Computed values

[LAK on r2SCAN geometries] amorphous InGaZnO4 quenched at 3 K/ps, Zn atom (neighbours O at 1.87, 1.87 and 2.08 Å; nearest metal Zn at 2.92 Å; 2.12 Å from the defect) at an O vacancy (charge +1; the missing O was bonded to 1 Ga and 2 Zn; nearest metals Ga at 1.8 Å, Zn at 2.1 Å, Zn at 2.1 Å, Zn at 3.2 Å and Zn at 3.5 Å) (remark: not checked against measurements; a learned potential made the glass; the isotropic part lacks core polarization; this form is never the stable one in HSE06): a_iso(⁶⁷Zn) = -13.7 MHz, ⁶⁷Zn hyperfine principal value (smallest in magnitude) = -8.8 MHz, principal value of A(⁶⁷Zn) with the second-largest magnitude = -12.7 MHz, largest-magnitude principal value of the ⁶⁷Zn hyperfine tensor = -19.7 MHz